{"formula": "amorphous InGaZnO4", "case": "O atom (bonded to 1 In and 2 Zn; 2.81 Å from the defect) at an O vacancy holding one H (charge +1; as H on metal; the missing O was bonded to 3 In and 1 Ga; nearest metals In at 2.2 Å, Ga at 2.3 Å, In at 2.3 Å, In at 2.7 Å and Ga at 3.6 Å)", "xc": "LAK on r2SCAN geometries", "remark": "such values missed their lab check; a learned potential made the glass", "¹⁷O quadrupole coupling constant (C_Q) [MHz]": -3.41}